formula	case	theory	remark	result
TiSi₂(111) (Strukturbericht C54, Si termination) with Ru on one top-plane Si site	axes chosen so that a < b < c	r²SCAN+rVV10 on rescaled rev-vdW-DF2 geometries	the same calculation in rev-vdW-DF2 missed its lab check on pure metals; the clean surface is partly reconstructed	substitution energy of Ru for Si relative to bulk Ru and bulk Si 1.07 eV; energy of segregation from the corresponding site 4.4 Å deep to this site (negative if favorable) 0.02 eV
γ-TiAl(110) slab with one In-for-Al substitution in the top atomic layer of its Al-terminated surface	indexed on the four-atom unit cell	r²SCAN+rVV10 on rescaled rev-vdW-DF2 geometries	the same calculation in rev-vdW-DF2 missed its lab check on pure metals; the slab may have a lower magnetic state	substitution energy E_sub with InH₃ gas minus 3/2 H₂ as the In reservoir and solid Al as the Al reservoir -2.21 eV; energy of segregation from the corresponding site 5.5 Å deep to this site (negative if favorable) -0.68 eV
Ru-doped Rh(100) (one substitutional dopant, site 1.8 Å below the surface)	-	RPBE on rescaled rev-vdW-DF2 geometries	the same calculation in rev-vdW-DF2 missed its lab check on pure metals	substitution energy of Ru for Rh relative to bulk Ru and bulk Rh -0.06 eV; energy of segregation from the corresponding site 3.7 Å deep to this site (negative if favorable) -0.13 eV
Al in place of one Mo atom 4.6 Å below the Mo/Si-terminated tetragonal MoSi2(110) surface	-	BEEF-vdW on rescaled rev-vdW-DF2 geometries	the same calculation in rev-vdW-DF2 missed its lab check on pure metals	substitution energy of Al for Mo relative to bulk Al and bulk Mo 3.26 eV
one tungsten atom incorporated on the titanium sublattice of Al₃Ti at 4.0 Å below the aluminum-terminated (110) face	-	BEEF-vdW on rescaled rev-vdW-DF2 geometries	the same calculation in rev-vdW-DF2 missed its lab check on pure metals	substitution energy of W for Ti relative to bulk W and bulk Ti 0.64 eV
Hf in place of one Si atom 1.5 Å below the Si-terminated CoSi2(111) surface	-	r²SCAN+rVV10 on rescaled rev-vdW-DF2 geometries	the same calculation in rev-vdW-DF2 missed its lab check on pure metals; the thin clean slab is slightly more stable with its upper planes slid	substitution energy of Hf for Si relative to bulk Hf and bulk Si 0.47 eV; energy of segregation from the corresponding site 6.1 Å deep to this site (negative if favorable) -0.12 eV
F in place of one Al atom 2.8 Å below the Al-terminated RuAl(100) surface	-	BEEF-vdW on rescaled rev-vdW-DF2 geometries	the same calculation in rev-vdW-DF2 missed its lab check on pure metals	substitution energy of F for Al (F referenced to gas-phase HF minus ½ H₂, Al to solid Al) 5.58 eV; energy of segregation from the corresponding site 5.8 Å deep to this site (negative if favorable) -0.22 eV
S_Co in FM Co(0001) (site depth 4.0 Å)	-	rev-vdW-DF2	this method missed its lab check on pure metals	substitutional formation energy (S from H₂S(g) − H₂(g), Co to ferromagnetic solid Co) 0.50 eV
As in place of one Al atom 4.4 Å below the Al/Ir-terminated IrAl(110) surface	-	BEEF-vdW on rescaled rev-vdW-DF2 geometries	the same calculation in rev-vdW-DF2 missed its lab check on pure metals	substitution energy E_sub with AsH₃ gas minus 3/2 H₂ as the As reservoir and solid Al as the Al reservoir 2.75 eV
P in place of one Si atom in the top plane of the Si-terminated TaSi2(10-12) surface	-	r²SCAN+rVV10 on rescaled rev-vdW-DF2 geometries	the same calculation in rev-vdW-DF2 missed its lab check on pure metals	substitution energy E_sub with PH₃ gas minus 3/2 H₂ as the P reservoir and solid Si as the Si reservoir -1.03 eV; energy of segregation from the corresponding site 4.2 Å deep to this site (negative if favorable) -0.78 eV
C substituting for one Si atom at a depth of 4.1 Å in Si-terminated NbSi₂(10-12)	-	RPBE on rescaled rev-vdW-DF2 geometries	the same calculation in rev-vdW-DF2 missed its lab check on pure metals	E_sub (C from CH₄(g) − 2 H₂(g), Si to Si(s)) 4.63 eV
Zn in place of one Al atom 2.5 Å below the Al/Sc-terminated Al3Sc(111) surface	-	RPBE on rescaled rev-vdW-DF2 geometries	the same calculation in rev-vdW-DF2 missed its lab check on pure metals	substitution energy of Zn for Al relative to bulk Zn and bulk Al 0.24 eV; energy of segregation from the corresponding site 4.9 Å deep to this site (negative if favorable) 0.09 eV
Ag in place of one Pd atom 3.9 Å below the Pd(100) surface	-	r²SCAN+rVV10 on rescaled rev-vdW-DF2 geometries	the same calculation in rev-vdW-DF2 missed its lab check on pure metals	substitution energy of Ag for Pd relative to bulk Ag and bulk Pd -0.06 eV
substitutional Mo at the Cu site 1.0 Å below the Al-terminated θ-CuAl₂(001) surface	-	r²SCAN+rVV10 on rescaled rev-vdW-DF2 geometries	the same calculation in rev-vdW-DF2 missed its lab check on pure metals	substitution energy of Mo for Cu relative to bulk Mo and bulk Cu 0.85 eV; energy of segregation from the corresponding site 3.5 Å deep to this site (negative if favorable) -0.77 eV
Pt incorporated at one Si lattice site in the surface plane of CoSi(100) with mixed Co–Si termination	-	RPBE on rescaled rev-vdW-DF2 geometries	the same calculation in rev-vdW-DF2 missed its lab check on pure metals; the clean slab may be magnetic	substitution energy of Pt for Si relative to bulk Pt and bulk Si 1.21 eV
Ga in place of one Si atom in the top plane of the Si-terminated MnP-type RhSi(011) surface	axes b < a < c	rev-vdW-DF2	this method missed its lab check on pure metals	substitution energy E_sub with GaH₃ gas minus 3/2 H₂ as the Ga reservoir and solid Si as the Si reservoir -1.37 eV; energy of segregation from the corresponding site 4.2 Å deep to this site (negative if favorable) -0.58 eV